formula  space group  case  functional  remark  result
CrNiSe<sub>2</sub>  P-3m1  substitutional N on the Se site, 1-in-18 replacement  DFT-r2SCAN  -  average DOS within approximately ±0.4 eV of the Fermi level 0.351 states/eV per atom; degree of spin polarisation around E<sub>F</sub> 82.18 %; total spin magnetic moment of the cell 17.04 Bohr magnetons; largest on-site spin moment 2.940 Bohr magnetons
Heusler TiNi<sub>2</sub>Al  -  -  DFT-r2SCAN  -  average DOS within approximately ±0.4 eV of the Fermi level 0.749 states/eV per atom
KFe<sub>2</sub>As<sub>2</sub>  I4/mmm  -  DFT-PBEsol  -  average DOS within approximately ±0.4 eV of the Fermi level 0.751 states/eV per atom; degree of spin polarisation around E<sub>F</sub> -58.13 %; largest on-site spin moment 0.905 Bohr magnetons
Au  Fm-3m  substitutional In, 12.5% In-doped  MS2  doubtful: the k-mesh, or the interpolation on it, may be too coarse  average DOS within approximately ±0.4 eV of the Fermi level 0.289 states/eV per atom
Ti<sub>6</sub>CN<sub>5</sub>  P-1  substitutional P on the N site (site 1 of 3), 1-in-10 replacement  DFT-PBEsol  -  average DOS within approximately ±0.4 eV of the Fermi level 0.395 states/eV per atom
Sn3In  Pm-3m  -  DFT-PBE  doubtful  average DOS within approximately ±0.4 eV of the Fermi level 0.558 states/eV per atom
Ni9Al2Ge  P-3m1  -  DFT-r2SCAN  doubtful  average DOS within approximately ±0.4 eV of the Fermi level 0.621 states/eV per atom; degree of spin polarisation around E<sub>F</sub> -44.65 %
ordered Si<sub>0.5</sub>Ge<sub>0.25</sub>Sn<sub>0.25</sub>  P-6m2  substitutional Sb on the Sn site, 1-in-8 replacement  DFT (LDA)  -  average DOS within approximately ±0.4 eV of the Fermi level 0.159 states/eV per atom